| Formula | Space group | Theory | Cell volume per atom [Å^3/atom] |
|---|---|---|---|
| NaBa$_{4}$Be$_{2}$Zr$_{2}$B$_{6}$O$_{18}$Cl$_{3}$ | P4$_{2}$nm, tetragonal | r2SCAN | 14.8 |